Computed values

Crystal & System & Method & Remark & Core-level Hf 4f7/2 binding-energy shift (relative to the substrate's own line) [eV] & Initial-state part of the Hf 4f7/2 shift (relative to the substrate's own line) [eV] & Final-state (screening) part of the Hf 4f7/2 shift (relative to the substrate's own line) [eV] \\
\hline
bare (001) surface of monoclinic HfO$_{2}$ & surface Hf atom (bonded to 6 O, and to O of the adsorbate; 1.2 Å below the adsorbate-free surface's top heavy atom) beside intact adsorbed CO2, coverage 0.95 per nm² & r2SCAN ΔSCF on r2SCAN+rVV10 geometries & its lab check passed, but had no case like this; the surface is metastable, as it has a lower form; less sure for a transition metal in a compound & 0.32 & 0.15 & 0.17 \\